When ZnEt2 adsorbed on bare Ge(111), with adatoms and rest atoms (2×2) (coverage 0.60 per nm², reacted: split into ZnC2H5 (on Ge) and C2H5 (on Ge), 1 Zn-C bond opened) is calculated with HSE06-D3//r2SCAN+rVV10 (remark: the same calculation in r2SCAN+rVV10 missed its lab check; other products may be lower), the ΔE_ads, reactive, from the gas phase (exothermic < 0) is -2.23 eV.